{"formula": "C15b Laves phase MgCu4Sn", "case": "-1% biaxial strain in the (001) plane", "xc": "r²SCAN", "remark": "without LO-TO splitting", "maximum zone-center phonon frequency (no LO-TO splitting) [cm⁻¹]": 320}
{"formula": "Ag3 Nb1 S2 Se1 Te1", "sg": "No. 8", "xc": "M06-SX", "remark": "doubtful: it includes the strain energy of another functional's geometry", "mixing energy relative to Ag3NbS2Se2 and Ag3NbS2Te2 in the Cmm2 structure [meV per atom]": -4.316}
{"formula": "Na1 O2 P1 Pt1 S2", "sg": "No. 46", "xc": "EV93", "ε∞ (isotropic average)": 3.489, "n_avg (long-wavelength limit, mean over directions)": 1.868}
{"formula": "As2 Cu2 Pb1 Sr1", "sg": "No. 164", "xc": "r²SCAN", "calculated density [g/cm3]": 7.237, "avg. NN distance rNN [Å]": 2.679, "unit-cell parameter a [Å]": 4.194, "lattice constant c [Å]": 8.611, "mean Pb-site bond distance (CN = 12) [Å]": 3.213}